Relaxed structures from a DFT study of AlEt3 adsorbed on hydroxylated wurtzite ZnO(0001), with 5.6 bridging OH per nm²

They can include metastable forms and reference structures, such as a clean host or a free molecule. Learned potentials proposed many of the starting structures, and made any amorphous part.

A slab (AlC6H27O54Zn48), relaxed in r2SCAN+rVV10 with the first 54 atoms held:
136
Lattice="11.174 0 0 -5.587 9.677 0 0 0 33" pbc="T T F"
H 0.863 1.576 5
H 6.45 1.576 5
H 0.863 4.802 5
H 6.45 4.801 5
H 0.863 8.027 5
H 6.45 8.027 5
O 0.86 1.577 5.964
O 6.447 1.577 5.964
O 3.672 3.197 5.997
O 9.259 3.197 5.997
O 0.86 4.803 5.964
O 6.447 4.803 5.964
O -1.915 6.423 5.997
O 3.672 6.423 5.997
O 0.86 8.028 5.964
O 6.447 8.029 5.964
O -1.915 9.648 5.997
O 3.672 9.649 5.997
Zn 4.475 1.585 6.592
Zn 10.062 1.585 6.592
Zn 1.898 3.19 6.626
Zn 7.486 3.19 6.626
Zn -1.112 4.81 6.592
Zn 4.475 4.81 6.592
Zn -3.688 6.416 6.626
Zn 1.899 6.416 6.626
Zn -1.112 8.036 6.592
Zn 4.475 8.036 6.592
Zn -3.688 9.642 6.626
Zn 1.898 9.642 6.626
O 4.606 1.587 8.586
O 10.193 1.587 8.586
O 1.752 3.179 8.559
O 7.339 3.179 8.559
O -0.981 4.812 8.586
O 4.606 4.812 8.586
O 1.752 6.405 8.559
O 7.339 6.405 8.559
O -0.981 8.038 8.586
O 4.606 8.038 8.586
O -3.836 9.63 8.559
O 1.752 9.63 8.559
Zn 3.638 3.2 9.166
Zn 9.225 3.2 9.166
Zn -1.949 6.425 9.166
Zn 3.638 6.425 9.166
Zn -1.949 9.651 9.166
Zn 3.638 9.651 9.166
Zn 0.864 1.565 9.272
Zn 6.451 1.565 9.272
Zn 0.864 4.791 9.272
Zn 6.451 4.79 9.272
Zn 0.864 8.016 9.272
Zn 6.451 8.016 9.272
O 3.62 3.223 11.148
O 9.195 3.179 11.111
O -1.979 6.388 11.124
O 3.648 6.427 11.15
O -1.985 9.625 11.145
O 3.588 9.637 11.14
O 6.447 1.549 11.204
O 0.883 1.621 11.243
O 0.875 4.798 11.215
O 6.488 4.76 11.213
O 0.808 8.043 11.208
O 6.478 8.05 11.257
Zn 4.557 1.578 11.708
Zn 10.127 1.586 11.747
Zn -1.039 4.776 11.746
Zn 4.563 8.064 11.746
Zn 4.612 4.807 11.766
Zn 1.774 6.448 11.793
Zn -1.074 7.991 11.803
Zn 1.803 0.022 11.901
Zn 7.398 3.13 11.916
Zn 1.817 3.23 11.937
Zn 7.391 6.37 11.887
Zn 1.757 9.625 11.922
O 4.472 1.578 13.634
O 10.119 1.55 13.665
O -0.994 4.71 13.665
O 4.69 4.878 13.728
O 1.802 6.516 13.742
O -1.216 7.909 13.743
O 4.6 8.079 13.741
O 7.412 2.977 13.849
O 7.319 6.386 13.853
O 1.714 9.557 13.882
O 1.768 0.097 13.966
O 1.874 3.33 13.975
Zn 3.663 6.431 14.16
Zn 6.473 8.062 14.161
Zn 0.732 1.756 14.438
Zn 3.807 3.25 14.379
Zn 0.791 4.958 14.382
Zn -1.881 9.629 14.381
Zn 3.589 9.672 14.369
Zn 6.257 1.503 14.549
Zn 9.283 3.188 14.57
Zn 6.549 4.615 14.603
Zn -1.938 6.218 14.558
Zn 0.619 8.007 14.567
O 5.353 3.2 15.717
O 8.311 4.764 15.744
O -0.02 6.343 15.707
O -0.29 9.645 15.7
O -0.384 2.566 15.926
H 4.544 6.391 16.011
H 2.935 7.25 15.996
H -4.291 7.805 16.203
O 9.671 0.105 16.277
H 10.058 1.002 16.384
H -0.047 3.115 16.64
C 3.733 6.824 16.633
H 1.557 0.657 16.731
H 5.251 3.189 16.673
H 8.333 4.774 16.704
H 0.045 6.315 16.666
H -0.359 9.67 16.658
H 2.679 4.902 16.959
C -4.553 8.259 17.188
H -2.636 9.369 17.224
Al 4.629 8.471 17.409
C -3.71 9.52 17.394
C 3.146 5.727 17.518
H -4.209 7.477 17.881
H 3.915 5.285 18.156
H 2.385 6.135 18.188
H 1.765 0.219 18.414
H 7.897 0.506 18.548
H 1.86 8.5 18.747
C 3.958 8.918 19.22
C 2.47 9.303 19.178
H 10.117 0.064 19.668
H 4.098 8.071 19.905
H 2.05 9.525 20.165

A slab (AlC6H27O54Zn48), relaxed in r2SCAN+rVV10 with the first 54 atoms held:
136
Lattice="11.174 0 0 -5.587 9.677 0 0 0 33" pbc="T T F"
H 0.863 1.576 5
H 6.45 1.576 5
H 0.863 4.802 5
H 6.45 4.801 5
H 0.863 8.027 5
H 6.45 8.027 5
O 0.86 1.577 5.964
O 6.447 1.577 5.964
O 3.672 3.197 5.997
O 9.259 3.197 5.997
O 0.86 4.803 5.964
O 6.447 4.803 5.964
O -1.915 6.423 5.997
O 3.672 6.423 5.997
O 0.86 8.028 5.964
O 6.447 8.029 5.964
O -1.915 9.648 5.997
O 3.672 9.649 5.997
Zn 4.475 1.585 6.592
Zn 10.062 1.585 6.592
Zn 1.898 3.19 6.626
Zn 7.486 3.19 6.626
Zn -1.112 4.81 6.592
Zn 4.475 4.81 6.592
Zn -3.688 6.416 6.626
Zn 1.899 6.416 6.626
Zn -1.112 8.036 6.592
Zn 4.475 8.036 6.592
Zn -3.688 9.642 6.626
Zn 1.898 9.642 6.626
O 4.606 1.587 8.586
O 10.193 1.587 8.586
O 1.752 3.179 8.559
O 7.339 3.179 8.559
O -0.981 4.812 8.586
O 4.606 4.812 8.586
O 1.752 6.405 8.559
O 7.339 6.405 8.559
O -0.981 8.038 8.586
O 4.606 8.038 8.586
O -3.836 9.63 8.559
O 1.752 9.63 8.559
Zn 3.638 3.2 9.166
Zn 9.225 3.2 9.166
Zn -1.949 6.425 9.166
Zn 3.638 6.425 9.166
Zn -1.949 9.651 9.166
Zn 3.638 9.651 9.166
Zn 0.864 1.565 9.272
Zn 6.451 1.565 9.272
Zn 0.864 4.791 9.272
Zn 6.451 4.79 9.272
Zn 0.864 8.016 9.272
Zn 6.451 8.016 9.272
O 9.196 3.213 11.105
O -1.971 6.438 11.132
O 3.634 6.383 11.138
O 3.593 9.66 11.146
O 6.457 1.534 11.233
O 0.813 1.573 11.212
O 3.627 3.19 11.164
O 0.863 4.8 11.209
O 6.493 4.847 11.206
O 0.902 7.988 11.242
O 6.455 8.03 11.212
O -2.003 9.668 11.16
Zn -1.042 4.807 11.748
Zn -1.019 8.043 11.695
Zn 4.551 8.034 11.698
Zn 4.574 1.577 11.774
Zn 10.095 1.618 11.795
Zn 4.621 4.799 11.763
Zn 1.754 3.172 11.853
Zn 7.382 3.201 11.85
Zn 1.828 6.356 11.912
Zn 7.396 6.45 11.94
Zn 1.794 9.608 11.939
Zn -3.86 9.654 11.9
O 4.499 8.029 13.624
O -0.99 8.125 13.648
O 9.971 1.687 13.726
O 4.721 4.729 13.727
O -1.044 4.846 13.669
O 4.578 1.564 13.783
O 1.762 3.143 13.809
O 7.324 3.195 13.758
O 1.685 0.026 13.884
O 1.916 6.261 13.913
O -3.708 6.583 13.913
O 1.769 9.521 13.984
Zn 3.637 3.219 14.156
Zn -2.02 9.644 14.186
Zn 6.465 1.583 14.408
Zn 3.826 6.355 14.357
Zn -1.819 6.475 14.374
Zn 0.817 7.838 14.394
Zn 3.711 9.655 14.355
Zn 0.599 1.627 14.583
Zn 9.184 3.344 14.57
Zn 0.721 4.731 14.559
Zn 6.57 4.908 14.615
Zn 6.249 8.077 14.589
O -0.088 3.236 15.743
O 5.374 6.448 15.708
O -0.18 6.556 15.677
O 5.281 9.648 15.711
O 7.949 4.246 15.985
H -0.776 9.338 16.033
H 3.031 2.824 16.078
H 3.192 0.44 16.198
H 4.374 4.017 16.188
O 6.446 1.921 16.359
H 6.994 2.732 16.451
H -0.259 6.708 16.623
H -0.086 3.272 16.703
H 8.263 4.767 16.73
H 5.264 6.463 16.663
H 5.152 9.656 16.663
C 4.09 0.091 16.752
C 3.751 3.316 16.768
H -2.407 7.809 17.246
H 2.282 4.895 17.289
Al 4.953 1.811 17.395
C -1.934 8.675 17.729
C 2.914 4.13 17.762
H 2.253 3.481 18.344
H -1.08 8.306 18.305
H 3.558 4.64 18.482
H -2.649 9.064 18.457
H 7.362 3.01 18.938
H 5.996 4.09 19.159
C 5.478 1.965 19.298
C 6.437 3.148 19.506
H 5.958 1.046 19.658
H 4.594 2.097 19.936
H 6.724 3.3 20.552

A slab (AlC6H27O54Zn48), relaxed in r2SCAN+rVV10 with the first 54 atoms held:
136
Lattice="11.174 0 0 -5.587 9.677 0 0 0 33" pbc="T T F"
H 0.863 1.576 5
H 6.45 1.576 5
H 0.863 4.802 5
H 6.45 4.801 5
H 0.863 8.027 5
H 6.45 8.027 5
O 0.86 1.577 5.964
O 6.447 1.577 5.964
O 3.672 3.197 5.997
O 9.259 3.197 5.997
O 0.86 4.803 5.964
O 6.447 4.803 5.964
O -1.915 6.423 5.997
O 3.672 6.423 5.997
O 0.86 8.028 5.964
O 6.447 8.029 5.964
O -1.915 9.648 5.997
O 3.672 9.649 5.997
Zn 4.475 1.585 6.592
Zn 10.062 1.585 6.592
Zn 1.898 3.19 6.626
Zn 7.486 3.19 6.626
Zn -1.112 4.81 6.592
Zn 4.475 4.81 6.592
Zn -3.688 6.416 6.626
Zn 1.899 6.416 6.626
Zn -1.112 8.036 6.592
Zn 4.475 8.036 6.592
Zn -3.688 9.642 6.626
Zn 1.898 9.642 6.626
O 4.606 1.587 8.586
O 10.193 1.587 8.586
O 1.752 3.179 8.559
O 7.339 3.179 8.559
O -0.981 4.812 8.586
O 4.606 4.812 8.586
O 1.752 6.405 8.559
O 7.339 6.405 8.559
O -0.981 8.038 8.586
O 4.606 8.038 8.586
O -3.836 9.63 8.559
O 1.752 9.63 8.559
Zn 3.638 3.2 9.166
Zn 9.225 3.2 9.166
Zn -1.949 6.425 9.166
Zn 3.638 6.425 9.166
Zn -1.949 9.651 9.166
Zn 3.638 9.651 9.166
Zn 0.864 1.565 9.272
Zn 6.451 1.565 9.272
Zn 0.864 4.791 9.272
Zn 6.451 4.79 9.272
Zn 0.864 8.016 9.272
Zn 6.451 8.016 9.272
O 3.617 3.211 11.132
O 9.222 3.157 11.138
O -1.993 6.434 11.146
O -1.977 9.663 11.105
O 0.907 1.621 11.206
O 6.451 1.573 11.209
O 0.869 4.805 11.212
O 6.49 4.761 11.242
O 3.585 6.442 11.16
O 0.815 8.024 11.213
O 6.458 7.985 11.233
O 3.628 9.641 11.164
Zn 4.546 1.581 11.748
Zn -1.035 4.808 11.699
Zn 4.569 4.816 11.693
Zn 10.208 1.573 11.762
Zn 4.576 8.028 11.774
Zn -1.078 8.068 11.796
Zn -3.792 9.652 11.85
Zn 7.416 3.129 11.913
Zn 1.81 3.224 11.94
Zn 1.728 6.429 11.901
Zn 7.382 6.381 11.938
Zn 1.756 9.623 11.854
O -1.086 4.802 13.624
O 4.599 4.898 13.646
O -0.865 1.503 13.724
O 4.545 1.619 13.669
O -1.202 8.137 13.726
O 4.581 8.015 13.784
O -3.849 9.646 13.757
O 1.764 9.593 13.81
O 7.504 3.033 13.913
O 1.881 3.356 13.913
O 1.688 6.476 13.885
O 7.358 6.293 13.982
Zn 3.57 6.417 14.184
Zn 3.638 9.67 14.161
Zn -1.759 3.128 14.357
Zn 3.77 3.249 14.373
Zn 6.406 4.611 14.393
Zn -1.875 6.428 14.355
Zn 6.468 8.032 14.406
Zn 3.598 0.117 14.57
Zn 6.31 1.504 14.559
Zn 0.984 1.682 14.614
Zn 0.663 4.849 14.589
Zn 0.601 8.076 14.584
O 5.5 0.009 15.743
O -0.212 3.217 15.707
O 5.409 3.329 15.677
O -0.304 6.42 15.711
O 2.363 1.019 15.985
H 4.829 6.097 16.034
H 3.045 9.249 16.09
H 9.994 0.75 16.159
H 3.21 6.875 16.203
O -4.71 8.361 16.358
H -4.167 9.175 16.449
H 5.327 3.485 16.622
H 5.5 0.044 16.703
H 2.678 1.543 16.728
H -0.323 3.227 16.662
H -0.436 6.43 16.663
C 9.36 0.076 16.762
C 4.111 6.529 16.754
H 7.92 1.692 17.241
H 3.205 4.57 17.256
Al 4.974 8.249 17.397
C 8.543 0.933 17.734
C 3.678 5.438 17.735
H 7.876 0.313 18.339
H 4.534 5.072 18.31
H 9.2 1.456 18.434
H 2.965 5.828 18.465
H -3.767 9.416 18.94
H 0.47 0.842 19.146
C 5.504 8.403 19.298
C -4.693 9.572 19.502
H 5.969 7.478 19.663
H 4.623 8.551 19.936
H 1.177 0.049 20.549

A slab (AlC6H27O54Zn48), relaxed in r2SCAN+rVV10 with the first 54 atoms held:
136
Lattice="11.174 0 0 -5.587 9.677 0 0 0 33" pbc="T T F"
H 0.863 1.576 5
H 6.45 1.576 5
H 0.863 4.802 5
H 6.45 4.801 5
H 0.863 8.027 5
H 6.45 8.027 5
O 0.86 1.577 5.964
O 6.447 1.577 5.964
O 3.672 3.197 5.997
O 9.259 3.197 5.997
O 0.86 4.803 5.964
O 6.447 4.803 5.964
O -1.915 6.423 5.997
O 3.672 6.423 5.997
O 0.86 8.028 5.964
O 6.447 8.029 5.964
O -1.915 9.648 5.997
O 3.672 9.649 5.997
Zn 4.475 1.585 6.592
Zn 10.062 1.585 6.592
Zn 1.898 3.19 6.626
Zn 7.486 3.19 6.626
Zn -1.112 4.81 6.592
Zn 4.475 4.81 6.592
Zn -3.688 6.416 6.626
Zn 1.899 6.416 6.626
Zn -1.112 8.036 6.592
Zn 4.475 8.036 6.592
Zn -3.688 9.642 6.626
Zn 1.898 9.642 6.626
O 4.606 1.587 8.586
O 10.193 1.587 8.586
O 1.752 3.179 8.559
O 7.339 3.179 8.559
O -0.981 4.812 8.586
O 4.606 4.812 8.586
O 1.752 6.405 8.559
O 7.339 6.405 8.559
O -0.981 8.038 8.586
O 4.606 8.038 8.586
O -3.836 9.63 8.559
O 1.752 9.63 8.559
Zn 3.638 3.2 9.166
Zn 9.225 3.2 9.166
Zn -1.949 6.425 9.166
Zn 3.638 6.425 9.166
Zn -1.949 9.651 9.166
Zn 3.638 9.651 9.166
Zn 0.864 1.565 9.272
Zn 6.451 1.565 9.272
Zn 0.864 4.791 9.272
Zn 6.451 4.79 9.272
Zn 0.864 8.016 9.272
Zn 6.451 8.016 9.272
O 3.606 6.419 11.139
O 0.877 1.569 11.237
O 6.468 1.575 11.24
O 3.599 3.17 11.153
O 9.209 3.234 11.2
O 6.431 4.843 11.219
O -1.985 6.424 11.189
O 6.43 7.979 11.217
O -1.964 9.601 11.181
O 3.593 9.663 11.158
O 0.895 4.777 11.276
O 0.888 8.048 11.276
Zn 4.564 1.57 11.681
Zn 10.153 1.578 11.686
Zn 4.538 4.8 11.707
Zn -0.993 4.855 11.748
Zn 4.54 8.037 11.71
Zn 7.325 3.233 11.802
Zn -0.998 7.997 11.771
Zn -3.837 9.588 11.796
Zn 1.806 3.147 11.926
Zn 1.81 6.417 11.873
Zn 7.358 6.413 11.948
Zn 1.801 9.669 11.941
O 4.572 1.497 13.667
O 10.158 1.655 13.687
O 4.475 4.758 13.656
O 4.483 8.075 13.66
O 7.331 3.328 13.825
O -0.954 4.859 13.816
O -0.959 7.984 13.831
O -3.847 9.498 13.795
Zn 9.21 3.257 13.947
O 1.835 6.414 13.913
O 7.399 0.096 14.049
O 1.815 3.039 14.027
O 7.343 6.41 13.963
Zn -1.975 9.588 14.035
Zn 0.923 4.738 14.337
Zn 3.736 6.418 14.337
Zn 9.336 0.027 14.395
Zn 0.785 1.406 14.423
Zn 6.365 1.735 14.416
Zn 3.747 3.121 14.389
Zn -1.962 6.421 14.418
Zn 0.909 8.067 14.385
Zn 6.223 4.844 14.564
Zn 6.237 7.987 14.565
O 10.993 0.052 15.717
O 5.375 3.085 15.716
O 5.259 6.411 15.745
H 4.228 0.514 16.131
H -2.855 9.256 16.235
H 8.408 3.969 16.295
O 0.718 5.052 16.413
H -0.219 5.338 16.515
O -1.651 6.46 16.528
O 0.708 7.916 16.452
H 1.175 5.9 16.556
H 10.961 0.132 16.676
H 5.268 3.007 16.67
H 5.085 6.402 16.692
H 7.482 6.224 16.807
C -1.969 9.57 16.811
H 1.386 8.469 16.855
C 8.497 4.388 17.303
C -2.753 5.899 17.27
Al -0.91 7.958 17.295
H 2.588 1.678 17.605
H -1.736 4.046 17.739
H 7.674 3.98 17.894
C 3.141 0.799 17.956
H -2.731 6.292 18.293
H 2.486 0.256 18.643
H 3.982 1.162 18.555
H 1.043 6.262 19.151
C -0.611 7.693 19.23
H -0.523 5.508 19.345
C 0.07 6.38 19.637
H 0.001 8.538 19.58
H -1.551 7.806 19.785
H 0.241 6.301 20.715

A slab (AlC6H27O54Zn48), relaxed in r2SCAN+rVV10 with the first 54 atoms held:
136
Lattice="11.174 0 0 -5.587 9.677 0 0 0 33" pbc="T T F"
H 0.863 1.576 5
H 6.45 1.576 5
H 0.863 4.802 5
H 6.45 4.801 5
H 0.863 8.027 5
H 6.45 8.027 5
O 0.86 1.577 5.964
O 6.447 1.577 5.964
O 3.672 3.197 5.997
O 9.259 3.197 5.997
O 0.86 4.803 5.964
O 6.447 4.803 5.964
O -1.915 6.423 5.997
O 3.672 6.423 5.997
O 0.86 8.028 5.964
O 6.447 8.029 5.964
O -1.915 9.648 5.997
O 3.672 9.649 5.997
Zn 4.475 1.585 6.592
Zn 10.062 1.585 6.592
Zn 1.898 3.19 6.626
Zn 7.486 3.19 6.626
Zn -1.112 4.81 6.592
Zn 4.475 4.81 6.592
Zn -3.688 6.416 6.626
Zn 1.899 6.416 6.626
Zn -1.112 8.036 6.592
Zn 4.475 8.036 6.592
Zn -3.688 9.642 6.626
Zn 1.898 9.642 6.626
O 4.606 1.587 8.586
O 10.193 1.587 8.586
O 1.752 3.179 8.559
O 7.339 3.179 8.559
O -0.981 4.812 8.586
O 4.606 4.812 8.586
O 1.752 6.405 8.559
O 7.339 6.405 8.559
O -0.981 8.038 8.586
O 4.606 8.038 8.586
O -3.836 9.63 8.559
O 1.752 9.63 8.559
Zn 3.638 3.2 9.166
Zn 9.225 3.2 9.166
Zn -1.949 6.425 9.166
Zn 3.638 6.425 9.166
Zn -1.949 9.651 9.166
Zn 3.638 9.651 9.166
Zn 0.864 1.565 9.272
Zn 6.451 1.565 9.272
Zn 0.864 4.791 9.272
Zn 6.451 4.79 9.272
Zn 0.864 8.016 9.272
Zn 6.451 8.016 9.272
O 3.583 0.002 11.133
O 9.193 3.216 11.11
O 3.636 6.387 11.134
O -1.981 6.458 11.127
O 3.568 9.651 11.117
O 0.878 1.567 11.211
O 3.612 3.189 11.164
O 0.88 4.785 11.213
O 6.464 4.809 11.245
O 0.884 7.992 11.239
O 6.473 8.039 11.214
O 6.435 1.545 11.255
Zn 10.146 1.584 11.661
Zn -1.026 4.835 11.685
Zn 4.561 8.043 11.661
Zn -1.041 8.083 11.722
Zn 4.525 1.571 11.828
Zn 4.563 4.785 11.794
Zn 1.776 3.171 11.928
Zn 7.385 3.17 11.854
Zn 1.824 6.368 11.898
Zn 7.384 6.442 11.906
Zn 1.78 9.607 11.927
Zn -3.802 9.647 11.968
O 10.06 1.62 13.571
O -1.076 4.894 13.609
O 4.513 8.091 13.572
O -1.035 8.181 13.652
O 4.528 1.583 13.797
O 4.606 4.768 13.777
O 7.425 3.147 13.85
O 1.74 3.167 13.899
O 1.893 6.311 13.885
O 7.411 6.473 13.912
O -3.878 9.649 13.93
O 1.762 9.545 13.981
Zn 9.286 0.006 14.338
Zn -1.847 3.25 14.305
Zn -1.842 6.536 14.318
Zn 6.399 1.55 14.384
Zn 3.635 3.198 14.413
Zn 6.501 4.794 14.377
Zn 3.793 6.463 14.372
Zn 0.761 7.861 14.35
Zn 0.621 1.565 14.544
Zn 6.27 8.052 14.513
Zn 0.679 4.779 14.557
Zn -1.983 9.665 14.665
O -0.19 6.5 15.635
O -0.324 3.266 15.684
O 10.698 0.163 15.775
O 5.12 6.904 15.873
H 2.595 2.79 16.125
O 6.24 4.615 16.334
H 2.619 5.338 16.291
O 6.128 1.808 16.358
H 5.833 5.517 16.445
H 4.826 7.615 16.454
H 10.486 0.523 16.641
H -0.483 3.352 16.628
H -0.284 6.613 16.586
H -2.845 7.336 16.58
C -1.867 9.31 16.634
H 5.729 0.996 16.693
C 3.321 3.315 16.771
H -3.928 8.673 16.933
H -0.866 8.926 16.886
Al 5.362 3.273 17.088
C -2.915 8.297 17.109
H 3.599 0.552 17.217
C 2.723 4.675 17.16
H 3.248 2.647 17.645
H 1.729 4.589 17.612
H 3.359 5.213 17.868
H -2.844 8.062 18.178
C 5.579 3.227 19.044
H 5.694 1.055 19.302
H 6.64 3.411 19.262
H 5.049 4.062 19.52
H 4.085 1.705 19.561
C 5.15 1.913 19.711
H 5.319 1.906 20.793

A slab (H12O54Zn48), relaxed in r2SCAN+rVV10 with the first 54 atoms held:
114
Lattice="11.174 0 0 -5.587 9.677 0 0 0 29" pbc="T T F"
H 0.863 1.576 5
H 6.45 1.576 5
H 0.863 4.802 5
H 6.45 4.801 5
H 0.863 8.027 5
H 6.45 8.027 5
O 0.86 1.577 5.964
O 6.447 1.577 5.964
O 3.672 3.197 5.997
O 9.259 3.197 5.997
O 0.86 4.803 5.964
O 6.447 4.803 5.964
O -1.915 6.423 5.997
O 3.672 6.423 5.997
O 0.86 8.028 5.964
O 6.447 8.029 5.964
O -1.915 9.648 5.997
O 3.672 9.649 5.997
Zn 4.475 1.585 6.592
Zn 10.062 1.585 6.592
Zn 1.898 3.19 6.626
Zn 7.486 3.19 6.626
Zn -1.112 4.81 6.592
Zn 4.475 4.81 6.592
Zn -3.688 6.416 6.626
Zn 1.899 6.416 6.626
Zn -1.112 8.036 6.592
Zn 4.475 8.036 6.592
Zn -3.688 9.642 6.626
Zn 1.898 9.642 6.626
O 4.606 1.587 8.586
O 10.193 1.587 8.586
O 1.752 3.179 8.559
O 7.339 3.179 8.559
O -0.981 4.812 8.586
O 4.606 4.812 8.586
O 1.752 6.405 8.559
O 7.339 6.405 8.559
O -0.981 8.038 8.586
O 4.606 8.038 8.586
O -3.836 9.63 8.559
O 1.752 9.63 8.559
Zn 3.638 3.2 9.166
Zn 9.225 3.2 9.166
Zn -1.949 6.425 9.166
Zn 3.638 6.425 9.166
Zn -1.949 9.651 9.166
Zn 3.638 9.651 9.166
Zn 0.864 1.565 9.272
Zn 6.451 1.565 9.272
Zn 0.864 4.791 9.272
Zn 6.451 4.79 9.272
Zn 0.864 8.016 9.272
Zn 6.451 8.016 9.272
O 3.639 3.213 11.133
O 9.199 3.171 11.117
O -2.017 6.406 11.129
O -1.998 9.629 11.139
O 3.588 9.666 11.138
O 6.469 1.531 11.209
O 0.868 1.607 11.249
O 0.853 4.791 11.202
O 6.507 4.801 11.226
O 3.596 6.39 11.155
O 0.834 8.048 11.226
O 6.485 8.053 11.227
Zn 4.566 8.053 11.621
Zn 4.569 1.564 11.682
Zn -1.06 4.797 11.728
Zn 4.629 4.791 11.737
Zn 10.127 1.592 11.795
Zn 1.711 6.419 11.848
Zn -1.071 7.997 11.769
Zn 1.789 0 11.928
Zn 7.391 3.143 11.892
Zn 1.821 3.228 11.898
Zn 7.37 6.429 11.982
Zn 1.787 9.622 11.978
O 4.531 1.564 13.605
O -1.041 4.768 13.636
O 4.538 7.996 13.556
O 10.118 1.571 13.749
O 4.714 4.868 13.721
O -1.17 7.933 13.703
O 7.392 3.003 13.826
O 1.739 6.418 13.836
O 1.934 3.32 13.878
Zn 3.617 6.391 13.913
O 1.781 0.103 13.966
O 7.274 6.511 13.964
O 1.812 9.544 13.971
Zn 3.83 3.224 14.333
Zn -1.875 9.63 14.318
Zn 0.787 1.774 14.398
Zn 6.302 8.146 14.431
Zn 3.727 9.584 14.398
Zn 6.289 1.499 14.534
Zn 9.264 3.236 14.512
Zn -1.955 6.274 14.539
Zn 6.551 4.652 14.599
Zn 0.7 4.827 14.555
Zn 0.628 7.99 14.582
O -0.046 3.121 15.725
O 5.351 3.191 15.712
O 8.297 4.729 15.744
O -0.136 6.408 15.743
O -0.312 9.656 15.696
O 5.076 9.005 15.823
H 5.386 9.596 16.514
H 5.172 0.003 16.651
H -0.015 3.116 16.685
H 5.232 3.163 16.665
H 8.315 4.714 16.704
H -0.172 6.394 16.703

A slab (H12O54Zn48), relaxed in r2SCAN+rVV10 with the first 54 atoms held:
114
Lattice="11.174 0 0 -5.587 9.677 0 0 0 29" pbc="T T F"
H 0.863 1.576 5
H 6.45 1.576 5
H 0.863 4.802 5
H 6.45 4.801 5
H 0.863 8.027 5
H 6.45 8.027 5
O 0.86 1.577 5.964
O 6.447 1.577 5.964
O 3.672 3.197 5.997
O 9.259 3.197 5.997
O 0.86 4.803 5.964
O 6.447 4.803 5.964
O -1.915 6.423 5.997
O 3.672 6.423 5.997
O 0.86 8.028 5.964
O 6.447 8.029 5.964
O -1.915 9.648 5.997
O 3.672 9.649 5.997
Zn 4.475 1.585 6.592
Zn 10.062 1.585 6.592
Zn 1.898 3.19 6.626
Zn 7.486 3.19 6.626
Zn -1.112 4.81 6.592
Zn 4.475 4.81 6.592
Zn -3.688 6.416 6.626
Zn 1.899 6.416 6.626
Zn -1.112 8.036 6.592
Zn 4.475 8.036 6.592
Zn -3.688 9.642 6.626
Zn 1.898 9.642 6.626
O 4.606 1.587 8.586
O 10.193 1.587 8.586
O 1.752 3.179 8.559
O 7.339 3.179 8.559
O -0.981 4.812 8.586
O 4.606 4.812 8.586
O 1.752 6.405 8.559
O 7.339 6.405 8.559
O -0.981 8.038 8.586
O 4.606 8.038 8.586
O -3.836 9.63 8.559
O 1.752 9.63 8.559
Zn 3.638 3.2 9.166
Zn 9.225 3.2 9.166
Zn -1.949 6.425 9.166
Zn 3.638 6.425 9.166
Zn -1.949 9.651 9.166
Zn 3.638 9.651 9.166
Zn 0.864 1.565 9.272
Zn 6.451 1.565 9.272
Zn 0.864 4.791 9.272
Zn 6.451 4.79 9.272
Zn 0.864 8.016 9.272
Zn 6.451 8.016 9.272
O 9.159 3.203 11.128
O -1.977 6.43 11.113
O 3.625 6.397 11.137
O -1.995 9.626 11.142
O 3.603 9.658 11.133
O 6.481 1.547 11.23
O 0.837 1.556 11.226
O 3.603 3.214 11.164
O 0.86 4.82 11.205
O 6.504 4.801 11.226
O 0.871 7.99 11.235
O 6.473 8.067 11.209
Zn 4.569 1.555 11.645
Zn -1.053 4.811 11.726
Zn 4.625 4.827 11.735
Zn 4.57 8.039 11.679
Zn 10.106 1.614 11.77
Zn 1.71 3.189 11.846
Zn -1.037 8.009 11.774
Zn 1.811 6.388 11.939
Zn 7.394 6.456 11.896
Zn 1.798 9.59 11.906
Zn 7.371 3.174 11.975
Zn -3.802 9.656 11.972
O 4.544 1.602 13.602
O -1.038 4.824 13.633
O 4.546 8.032 13.602
O 10.014 1.673 13.705
O 4.708 4.747 13.722
O -1.06 8.011 13.714
O 1.743 3.194 13.834
O -3.779 6.593 13.832
Zn 3.619 3.22 13.902
O 1.911 6.325 13.919
O 1.814 9.495 13.917
O 1.814 0.06 13.971
O 7.272 3.091 13.957
Zn 3.812 6.389 14.342
Zn 3.729 9.646 14.306
Zn 6.343 1.43 14.39
Zn -1.859 9.658 14.36
Zn 9.222 3.326 14.539
Zn -1.904 6.358 14.505
Zn 0.744 7.905 14.516
Zn 6.293 8.098 14.535
Zn 0.635 1.621 14.581
Zn 0.701 4.795 14.561
Zn 6.545 4.948 14.599
O 5.297 0.212 15.719
O -0.12 3.197 15.747
O 8.289 4.847 15.746
O 5.344 6.409 15.717
O -0.092 6.465 15.732
O 5.285 9.62 15.695
H 5.164 9.591 16.648
H 5.193 0.376 16.659
H -0.16 3.213 16.706
H 8.324 4.868 16.705
H 5.23 6.449 16.67
H -0.117 6.507 16.691
